amorphous SiO2 with 4.1×10¹⁴ OH/cm², reaction O-H* + SiCl4 → O-SiCl3* + HCl, lateral cell area 1.45 nm², under 10 Pa of gas by transition-state theory on ωB97M-V//r²SCAN+rVV10 (remark: r2SCAN+rVV10 missed its lab check on sticking probabilities; one patch of a glass that a learned potential made; the slab has a lower form) → log10 of the reverse rate constant in s⁻¹ (250 °C) -0.9, log10 of the reaction probability per collision (250 °C) -10.4